Computed values

TaMoIn6 (P4/mmm) by PBE+rVV10L (remark: doubtful: it includes the strain energy of another functional's geometry) → E_form 0.27 eV atom⁻¹
Er3NiAl6 (Cmcm) by GGA-PBE → E_form -0.42 eV atom⁻¹
Al4PAsSb2 (R3m) by GGA-PBEsol → E_form -0.24 eV atom⁻¹
TiCoGa5 (P4/mmm) by LDA (remark: doubtful: it includes the strain energy of another functional's geometry) → E_form -0.39 eV atom⁻¹
Nb5MoN6 (P-6m2) by PET-OMat-S (machine-learned potential) → E_form -1.01 eV atom⁻¹
Si2CGe (R3m) by GGA-PBE → E_form 0.37 eV atom⁻¹
MoAs (molybdenum monoarsenide) (P63/mmc) by GGA-PBEsol → E_form -0.25 eV atom⁻¹
SnSi3C2Ge2 (Pmm2) by GGA-PBEsol → E_form 0.28 eV atom⁻¹
Hf5ZrCN5 (Cm) by GGA-PBE (remark: doubtful: it includes the strain energy of another functional's geometry) → E_form -1.66 eV atom⁻¹
Pt10In2CTe (Pmmm) by GGA-PBE → E_form 0.01 eV atom⁻¹
Pt4Zn3Sn3 (P2/m) by SCAN (remark: doubtful: it includes the strain energy of another functional's geometry) → E_form -0.48 eV atom⁻¹
AuSi2Sb2 (C2/c) by PET-OMat-S (machine-learned potential) (remark: doubtful: it relaxed to a cell whose proportions differ from the given one's by over 8%) → E_form 0.14 eV atom⁻¹